Computed values

[LAK on r2SCAN geometries] low-density amorphous InGaZnO4 (5.24 g/cm³), O atom (bonded to 1 In and 3 Zn; 3.32 Å from the defect) at interstitial H (charge -1; as H on metal; nearest metals Zn at 1.8 Å, In at 1.9 Å, In at 2.8 Å, Ga at 2.8 Å and In at 3.1 Å) (remark: such values missed their lab check; a learned potential made the glass; usually not the lowest form at this charge): quadrupole coupling C_Q of ¹⁷O = 2.51 MHz